Cd3HgZn6S10 in Pm by PBEsol+D3 → computed E_g 1.0 eV
Mo4NiGaS8 in F-43m by GGA-PBEsol → E_f -0.8 eV atom⁻¹
In5GaP4Sb2 in Pmm2 by MACE-MPA-0 (machine-learned potential) → E_f -0.2 eV atom⁻¹
InGa6As6Sb in R3m, at p = 2 GPa by DFT-LDA → computed E_g 0.0 eV
TiNi5 in Cmmm by r²SCAN → electronic DOS in a window of about ±0.2 eV centered on the Fermi energy 1.028 states/eV per atom
Cs5AuCl4 in C2/m by HSE03 → computed direct band gap 3.899 eV
MgPtNiIn in F-43m, at p = 2 GPa by PET-OMat-S (machine-learned potential) → average volume per atom 16 Å³/atom
SrCd6ZnAg3 in Amm2, at p = 4 GPa by PET-OMAD-S (machine-learned potential) → average volume per atom 20 Å³/atom
pyrochlore Sc2Si2O7 by GGA-PBEsol → effective mass of electrons 1.71 mₑ
La3HgO in Pm-3m by MVS → electronic DOS in a window of about ±0.2 eV centered on the Fermi energy 0.682 states/eV per atom
InPS2 in R-3m by MACE-MPA-0 (machine-learned potential) → K_0 61 GPa
MnRh2Cd4 in P4/mmm, in the MnRh2Ga4 lattice by HSE → electronic DOS in a window of about ±0.4 eV centered on the Fermi energy 0.339 states/eV per atom, highest spin moment of any atom 4.191 μ_B